First-principles data

With DFT (r2SCAN), we obtain for an O atom (neighbours Ga at 1.83 Å (which has 4 O), In at 2.11 Å (5 O), In at 2.13 Å (4 O); 2.59 Å from the defect) at an O vacancy holding one H (charge +1; as H on metal; the missing O was bonded to 3 In; nearest metals In at 2.0 Å, In at 2.1 Å, In at 2.4 Å, Ga at 3.1 Å and Zn at 3.3 Å) in a-InGaZnO (In:Ga:Zn = 2:3:1) (remark: not checked against measurements; a learned potential made the glass; without the cell's charged background, about 0.2 eV higher per unit of positive charge; with the core hole its sign may differ) an initial-state O 1s binding-energy shift (relative to its element's mean in the defect-free film) of 0.03 eV and an initial-state O 1s binding-energy shift (relative to the same atom without the defect) of 0.39 eV.
Calculations on C at a vacancy of Cu near Cu on Al's site in Cu2Al3 in P-3m1, trigonal (replacing one 1a Al atom) with LAK + defect scattering theory (remark: not checked against measurements; may depend on the cell's size) yield a residual resistivity in the dilute limit (averaged over directions) of 36.9 μΩ cm per at.%.
Calculations on a surface N atom (bonded to 3 Ga, and to Si of the adsorbate; level with the adsorbate-free surface's top heavy atom) beside intact adsorbed SiF4 on bare GaN(10-10) surface (surface coverage 1.01 nm⁻²) with HSE06 ΔSCF on r²SCAN+rVV10 geometries (remark: its lab check passed, but had no case like this; partly dissociated, with a bond stretched by over 18%) yield a core-level N 1s binding energy (from the vacuum level of the adsorbate-free surface, calibrated to one measured line) of 402.48 eV and a core-level N 1s binding-energy shift (relative to the substrate's own line) of 0.69 eV.
With ωB97X-D3(BJ), we obtain for gaseous RhH2Br(CO)3 a dipole moment of 4.41 D.
Calculations on an O atom (bonded to 1 In and 2 Ga; 2.87 Å from the defect) at an O vacancy (charge +2; the missing O was bonded to 1 In and 1 Ga; nearest metals In at 2.3 Å, Zn at 2.9 Å, Ga at 3.1 Å, In at 3.2 Å and In at 3.3 Å) in amorphous InGaZnO4 quenched at 3 K/ps with DFT (r2SCAN) (remark: such values missed their lab check; a learned potential made the glass; includes a lasting rearrangement of the glass) yield a quadrupole coupling C_Q of ¹⁷O of 5.25 MHz and a field-gradient asymmetry η of 0.35.
Calculations on the H–Sc complex (H(i)–Sc(Si)) in 4H-silicon carbide (minimum-energy configuration at every charge state) with DFT (r2SCAN) (remark: not checked against measurements) yield a lowest principal value of the elastic dipole (positive if it expands the crystal) (charge 0) of 11.8 eV, a middle principal value of the elastic dipole (positive if it expands the crystal) (charge 0) of 16.8 eV and a highest principal value of the elastic dipole (positive if it expands the crystal) (charge 0) of 18.2 eV.
Calculations on a Ru dopant on an In site (Ru(In)) in ZB indium phosphide (spin state with total moment 1 μB for defect charge 0 and 2 μB for defect charge -1) with hybrid DFT (HSE06) (remark: such values missed their lab check) yield a relaxation energy (charge 0, from the geometry of charge -1) of 0.19 eV, a Huang Rhys factor (charge 0, from the geometry of charge -1) of 13, an effective phonon energy (charge 0, along the 0/-1 configuration coordinate) of 14 meV, a relaxation energy (charge -1, from the geometry of charge 0) of 0.19 eV, a Huang Rhys factor (charge -1, from the geometry of charge 0) of 12 and an effective phonon energy (charge -1, along the 0/-1 configuration coordinate) of 14 meV.
Calculations on substitutional Ru (Ru(C)) in cubic diamond (carbon) (defect charge +1, spin moment 1 μ_B, phonon-electron scattering not included) with r²SCAN + T-matrix and Boltzmann transport (remark: this method missed its lab check on dopants that give free carriers; leaves out scattering by the defect's spin or reorientation; rough, as its electronic state depends on the k-points; sensitive to a small gap between the defect's levels) yield a threshold defect concentration (lowering the lattice thermal conductivity at 300 K by 10%) of 1.2e+18 cm⁻³ and a threshold defect concentration (lowering the lattice thermal conductivity at 300 K by 50%) of 1.8e+19 cm⁻³.
With HSE06 at r²SCAN's lattice, we obtain for the Cu–Si complex (Cu(i)–Si(Hf)) in monoclinic hafnium oxide (defect charge 0, C1 point symmetry) a mean distance from Si to 3 O neighbours (for the defect's Si) of 1.647 Å.
With HSE06-D3(BJ) on r²SCAN+rVV10 geometries, we obtain for a bilayer of H-MoSeTe (Se-Mo-Te from the bottom) on H-MoSeTe (Te-Mo-Se from the bottom) midway between AbA BaB and AbA CbC stacking (sites lettered from the bottom, anions in capitals) (remark: not checked against measurements; sensitive to the layer spacing, which this method didn't relax) an energy relative to AbA BaB stacking of 30.07 meV per unit cell.
With DFT (r2SCAN), we obtain for a Ga atom (neighbours O at 1.92, 1.93, 2.00 and 2.09 Å; H at 1.56 Å; nearest metal Ga at 2.92 Å; 1.56 Å from the defect) at an O vacancy with one H 3.0 Å away (charge -1; as H on metal; the missing O was bonded to 3 Ga; the metals nearest to the vacant site are Ga at 1.0 Å, Ga at 1.8 Å, Ga at 2.5 Å, Ga at 3.0 Å and Ga at 3.2 Å) in amorphous form of Ga2O3 (remark: such values missed their lab check; a learned potential made the glass; metals trap two of the electrons; includes a lasting rearrangement of the glass) a quadrupole coupling C_Q of ⁷¹Ga of -27.3 MHz and a field-gradient asymmetry η of 0.12.
With transition-state theory on rev-vdW-DF2//r²SCAN+rVV10, we obtain for the ligand transfer F* + TiCl4 → Cl* + TiFCl3, which hands Cl to a top Cd atom (originally bonded to 7 F) on CdF2 (111) surface (1.50 nm² surface cell) (remark: r2SCAN+rVV10 missed its lab check on barriers; a higher saddle may lie on the way) a log10 of the rate constant of crossing the barrier in s⁻¹ (from the adsorbed state, 150 °C) of 7.2, a log10 of the rate constant of crossing the barrier in s⁻¹ (from the adsorbed state, 250 °C) of 8.3 and a log10 of the rate constant of crossing the barrier in s⁻¹ (from the adsorbed state, 350 °C) of 9.1.
With r²SCAN with half a core hole, we obtain for an O atom (neighbours Ga at 1.80 Å (which has 3 O), Ga at 1.86 Å (4 O), Zn at 1.99 Å (4 O); 2.76 Å from the defect) at an O vacancy (charge +2; the missing O was bonded to 2 Ga and 1 Zn; nearest metals Ga at 2.1 Å, Zn at 2.6 Å, Zn at 3.0 Å, Ga at 3.3 Å and Zn at 3.4 Å) in amorphous ternary oxide containing gallium and zinc in a mole ratio of 1 to 5 (smeared by 1 eV, energy axis anchored to the peak position measured for ZnO) (remark: not checked against measurements; a learned potential made the glass) a peak cross-section of the O K-edge absorption (1st of 2 peaks) of 0.58 Mb and a peak cross-section of the O K-edge absorption (2nd of 2 peaks) of 1.22 Mb.
Calculations on the entrance-channel complex of the gas-phase In(NH2)F2 + NH3 → In(NH2)2F + HF protolysis (2S+1 = 1) with ωB97X-D3(BJ) yield a In-F distance (bond that the reaction breaks) of 1.97 Å, a In-F Mayer bond order (bond that the reaction breaks) of 0.79, a H-N distance (bond that the reaction breaks) of 1.02 Å, a H-N Mayer bond order (bond that the reaction breaks) of 0.96, a In-N distance (bond that the reaction forms) of 2.28 Å and a In-N Mayer bond order (bond that the reaction forms) of 0.41.
Calculations on an O atom (bonded to 4 Hf at 2.06 to 2.65 Å; 2.5 Å from the defect's centre; 5.2 Å into the amorphous HfO2 from the interface) at interstitial H (charge +1; 4.0 Å into the amorphous HfO2 from the interface) in a stack of amorphous HfO2 on amorphous SiO2 with PBEsol ΔSCF on HSE06 geometries (remark: atoms' shifts narrowly missed their lab check; one small model of the interface; includes a wider rearrangement of the stack) yield a core-level O 1s binding-energy shift (relative to the same atom without the defect) of -0.08 eV, an initial-state part of the O 1s shift (relative to the same atom without the defect) of -0.04 eV and a final-state (screening) part of the O 1s shift (relative to the same atom without the defect) of -0.04 eV.
With HISS, we obtain for a Si dangling bond (backed by two O and one Si) with added O near the interface of SiO2 on Si0.75Ge0.25(110) strained to Si (1.4 Å into the a-SiO2 from interface 1) (remark: one site in one model; the site was built around H, so may be tight; a lower structure may be missing; the passivant also bonds to other atoms; not checked against measurements) a binding energy (positive if bound) relative to a free O atom (charge -1 before and after) of 8.73 eV, a binding energy (positive if bound) relative to a free O atom (Fermi level at the VBM of Si0.75Ge0.25) of 6.65 eV, a binding energy (positive if bound) relative to a free O atom (Fermi level at mid-gap of Si0.75Ge0.25) of 7.71 eV and a binding energy (positive if bound) relative to a free O atom (Fermi level at the CBM of Si0.75Ge0.25) of 8.29 eV.